Simulation summary

[DFT (r2SCAN)] NbOsSi (Pnma): compression modulus = 263 GPa
[DFT (r2SCAN)] CaAu2Si (Cmcm): compression modulus = 88 GPa
[r²SCAN+rVV10] La(HCO2)3 (R3m): compression modulus = 80 GPa
[DFT (r2SCAN)] Mn3RhN antiperovskite: compression modulus = 158 GPa
[r²SCAN+U] CaMo2O4 (Fd-3m): compression modulus = 148 GPa
[DFT (r2SCAN)] Ca3N2 (P-3m1): compression modulus = 69 GPa
[r²SCAN+rVV10] KAuI4 (P21/c): compression modulus = 15 GPa
[DFT (r2SCAN)] Sr2TaO4 (I4/mmm): compression modulus = 145 GPa
[r²SCAN+rVV10] ScTe2 (P-3m1): compression modulus = 28 GPa
[DFT (r2SCAN)] Ta3SiC (Cmcm): compression modulus = 256 GPa
[r²SCAN+rVV10] La3GaTe2 (Fddd): compression modulus = 54 GPa
[DFT (r2SCAN)] MgIr2O6 (P-31m): compression modulus = 130 GPa
[DFT (r2SCAN)] K2Au3 (Immm): compression modulus = 40 GPa
[r²SCAN+rVV10] Ta5Mo (P4/mmm): compression modulus = 217 GPa
[DFT (r2SCAN)] L12 NbAl3: compression modulus = 134 GPa
[r²SCAN+rVV10] ilmenite-type TlSbO3: compression modulus = 43 GPa